Computed values

crystal; symmetry; functional; mean atomic volume [Å^3/atom]
NbAgIn; Cmcm; r2SCAN; 18.9
MgSc3Fe2; P4/mmm; r2SCAN; 17.8